compound; symmetry; system; method; remark; result
Ag3Sn; Pmmn, no. 59; D0a, axes ordered b < c < a, [001] tension with all other stress components relaxed to zero; DFT (r2SCAN); past the first instability in r2SCAN; "true stress in tension at 17.5% strain 4.87 GPa; true stress in tension at 20% strain 4.90 GPa; true stress in tension at 22.5% strain 4.88 GPa; true stress in tension at 25% strain 4.84 GPa; true stress in tension at 27.5% strain 4.72 GPa"
GaAs (gallium(III) arsenide); F-43m, no. 216; ordered alloy with Bi substituting for 1 of 8 As atoms, neutral Ga8As7Bi supercell, space group F-43m, uniaxial tension along [111], all other stress components relaxed; RPBE; -; "true stress in tension at 13.6% strain 8.25 GPa; true stress in tension at 15% strain 8.19 GPa; true stress in tension at 17.5% strain 6.37 GPa"
BN; P63/mmc; layered hexagonal structure, in tension along [10-10], other stresses relaxed; optB88-vdW; -; "true stress in tension at 15% strain 82.6 GPa; true stress in tension at 17.5% strain 85.0 GPa; true stress in tension at 20% strain 83.4 GPa; true stress in tension at 22.5% strain 76.1 GPa"
MgAl2O4; Fd-3m; spinel structure, in tension along [110], other stresses relaxed; DFT (r2SCAN); past the first instability in r2SCAN; "true stress in tension at 32.5% strain 32.7 GPa; true stress in tension at 35% strain 32.7 GPa; true stress in tension at 37.5% strain 32.3 GPa; true stress in tension at 40% strain 32.0 GPa"
W; Im-3m; ordered alloy with Ca on 1 of 16 W sites, neutral W15Ca cell of symmetry Pm-3m, in tension along [100], other stresses relaxed; DFT-PBEsol; -; "true stress in tension at 13.9% strain 26.7 GPa; true stress in tension at 15% strain 26.5 GPa; true stress in tension at 16.2% strain 25.8 GPa; true stress in tension at 17.5% strain 25.2 GPa"
TiAl (titanium monoaluminide); P4/mmm, no. 123; L1_0 structure under a constant hydrostatic tension of 2 GPa, uniaxial tension along [001] with the other stresses relaxed, stress and strain measured from the hydrostatic state; DFT-PBEsol; past the first instability in r2SCAN; "true stress in tension at 5% strain 5.71 GPa; true stress in tension at 7.5% strain 8.41 GPa; true stress in tension at 10% strain 11.0 GPa; true stress in tension at 12.5% strain 13.8 GPa; true stress in tension at 15% strain 16.5 GPa; true stress in tension at 17.5% strain 19.1 GPa"
MoSi2 (moly disilicide); P6222, no. 180; C40, tension ∥ [2-1-10], all other σ_ij = 0; DFT (r2SCAN); treated as a metal, though r2SCAN gives it a small gap; "true stress in tension at 15% strain 31.5 GPa; true stress in tension at 17.5% strain 32.0 GPa; true stress in tension at 20% strain 31.6 GPa; true stress in tension at 22.5% strain 30.2 GPa"